formula, case, theory, remark, zinc-67 quadrupolar coupling C_Q [MHz]
amorphous InGaZnO4 of low density (5.53 g/cm³), "Zn atom (bonded to 5 O; 3.20 Å from the defect) at interstitial H (charge -1; as a hydroxyl; nearest metals In at 2.5 Å, In at 2.7 Å, Ga at 2.9 Å, In at 3.0 Å and Ga at 3.0 Å)", HSE06 on r²SCAN geometries, "such values missed their lab check; a learned potential made the glass; it may ionize in a larger cell; metals trap two of the electrons, and in HSE06 such forms are almost never as stable as charge +1", 16.2